Calculations on PtSeS (P3m1) (carriers: electrons, per-atom: 0.1) with r²SCAN yield a superconducting temperature with 0.1 electrons per atom in r2SCAN of 6.9 K, a superconducting temperature by anisotropic theory with 0.1 electrons per atom in r2SCAN of 7.1 K, an electron-phonon coupling λ with 0.1 electrons per atom in r2SCAN of 0.71 and a logarithmic mean energy of the phonons that couple with 0.1 electrons per atom in r2SCAN of 17.1 meV.